Calculated properties

tetragonal Ba3 O15 Os5 [P4/mbm, #127] / r²SCAN / atomic volume 13.0 Å³ per atom
orthorhombic dicobalt silicide, double counting: fixed, bands: pbesol, kelvin: 600 / PBEsol+DMFT at 600 K with a fixed double counting, paramagnetic / band gap of the paramagnetic state from DMFT 0.0 eV / DFT+DMFT mass enhancement factor 1.60 / γ per formula unit (DMFT) 14.4 mJ/(mol K²) / max. long-lived local moment mz (DMFT, PM phase) 0.30 μ_B / highest DMFT-calculated instantaneous local moment along the quantization axis 1.41 μ_B [observed: Co2Si (Pnma): band gap = 0 eV (metallic, no gap)]